First-principles data

With rev-vdW-DF2, we obtain for the N2H4 adsorbate on the Mo(321) slab with a pre-existing adlayer of 2.4 Cp rings/nm² (slab cell with a surface area of 1.67 nm²) (remark: the layer has a lower arrangement that the search missed) a d(N_ads–Mo_surf), shortest of 2.29 Å, a largest N-H bond length inside the adsorbate of 1.05 Å and a N–N bond distance in the adsorbate of 1.47 Å.